Simulation summary

Cl/Ge(001)-(2×1), Cl-covered everywhere but the reaction site, reaction Si3H8(g) → Si2H5* + SiH3* (dissociative adsorption) at the two atoms of one dimer (bare Ge and bare Ge), surface cell area 2.56 nm²
functional: HSE06-D3(BJ)//r2SCAN+rVV10 with a ωB97M-V cluster correction
remark: not checked against measurements
adsorption energy before reaction, E(adsorbed) − E(separated): -1.16 eV

alpha-quartz SiO2, zirconium–copper complex (Zr_{Si}–Cu_{i}), charge 0, spin 1/2, about C1 symmetry, nucleus: Si with 4 O at 1.59 to 1.62 Å, 4.74 Å from the atom with the most spin
functional: r2SCAN on HSE06 geometries
remark: this charge is never the stable one; the isotropic part lacks core polarization
Si-29 contact hyperfine constant: -7.39 MHz
²⁹Si anisotropic HFCC A_aniso (A∥ = A_iso + 2A_aniso): -0.39 MHz

AlN(0001) surface with three F atoms per four surface Al atoms, surface F atom (bonded to Al; 0.1 Å below the adsorbate-free surface's top heavy atom; one of 2 alike) beside reacted SiH2Cl2 (split into ClH2Si (on Al and F) and Cl (on Al)), surface concentration Γ = 1.00 nm⁻²
functional: r2SCAN ΔSCF on r2SCAN+rVV10 geometries
remark: its lab check passed, but had no case like this; the slab has an unscreened polarization field; the slab's own field lowers the top's lines by roughly 0.55 eV against the substrate's; other products may be lower
F 1s core ionization energy (relative to the vacuum level of the surface with no adsorbate, calibrated using one experimental peak): 690.63 eV

MgO, phosphorus interstitial defect (P_{i}), defects of charge -1 at 1 × 10²⁰ cm⁻³, no scattering by free electrons or holes
functional: HSE06 (partly with r2SCAN force constants) + T-matrix and Boltzmann transport
remark: the same calculation in r2SCAN missed its lab check on dopants that give free carriers; the defect's scattering is probably a little low
average defect scattering rate of 2 THz phonons from the force-constant difference alone: 15 ns⁻¹
average defect scattering rate of 3 THz phonons from the force-constant difference alone: 120 ns⁻¹
average defect scattering rate of 4 THz phonons from the force-constant difference alone: 440 ns⁻¹
average defect scattering rate of 6 THz phonons from the force-constant difference alone: 450 ns⁻¹
average defect scattering rate of 8 THz phonons from the force-constant difference alone: 240 ns⁻¹
average defect scattering rate of 12 THz phonons from the force-constant difference alone: 330 ns⁻¹

F-terminated m-HfO2(-111) (18.3 F nm⁻²), surface Hf atom (bonded to 3 O and 4 F, and to O of the adsorbate; 2.1 Å below the adsorbate-free surface's top heavy atom) beside intact adsorbed EtCOOH, surface concentration Γ = 0.76 nm⁻²
functional: HSE06 ΔSCF on r2SCAN+rVV10 geometries
remark: its lab check passed, but had no case like this; the surface is metastable, as it has a lower form; a bond of the surface opens; less sure for a transition metal in a compound
Hf 4f7/2 binding energy shift relative to the substrate peak: 1.12 eV

aqueous cleavage of the Si-P bond of SiH2(OH)-PH2 (a cluster model of phosphorus-doped silicon) by water (helped by H3PO4), plus 3 explicit H2O, etchant conc. 1 M, proceeding associatively
functional: ωB97M-V/SMD//B3LYP-D4
remark: this method missed its lab check
Gibbs free energy of the reactant complex relative to the separated reactants at 25 °C: 20.0 kJ mol⁻¹
Gibbs energy of the first transition state relative to the separated reactants, 2 H transfers, 25 °C: 79.8 kJ mol⁻¹
Gibbs free energy of the first intermediate (bond intact) relative to the separated reactants at 25 °C: 57.9 kJ mol⁻¹
ΔG‡(TS2) with respect to the separated reactants for Si–O bond formation at 25 °C: 72.8 kJ mol⁻¹
free energy of intermediate 2 (an adduct) with respect to the isolated reactants at 25 °C: 37.2 kJ mol⁻¹
relative free energy of the product complex (PC) at 25 °C, with the sum of the isolated reactants set to zero: -46.8 kJ mol⁻¹

hydroxylated monoclinic ZrO2(-111), with 4.5 bridging OH per nm², C atom (bonded to 2 H, O and C; one of 3 alike) of intact adsorbed (3-aminopropyl)triethoxysilane, coverage 0.75 per nm²
functional: HSE06 ΔSCF on r2SCAN+rVV10 geometries
remark: its lab check passed, but had no case like this; a bond of the surface opens
C 1s core ionization energy (relative to the vacuum level of the surface with no adsorbate, calibrated using one experimental peak): 291.72 eV

CoSi2 (Fm-3m), rhodium diffusion by exchange with a vacancy, from substitutional Rh on the Si sublattice plus an Si vacancy, the most stable pair having Rh on an Co site
functional: r²SCAN
remark: this method missed its lab check; an upper bound; a lower path may be missing
E_a for diffusion at constant c_v: 1.17 eV